Computed values

Pd segregated to the coincidence interface between Mo(001) and TiN(001), lowest-energy site, one solute atom per 0.79 nm², 8:9 surface unit cell match, twist angle 45°, TiN strain -0.7% and -0.7% by DFT-r2SCAN (remark: an idealized interface, with no sites tried inside the TiN) -> shortest Pd-Ti distance from the solute 2.52 Å, shortest Pd-Mo distance from the solute 2.69 Å, shortest Pd-N distance from the solute 3.35 Å, Pd solute charge from Bader analysis -1.09 e, atomic magnetic moment of the Pd solute, Hirshfeld partitioning 0.00 Bohr magnetons, Voronoi volume of the Pd solute 15.8 Å3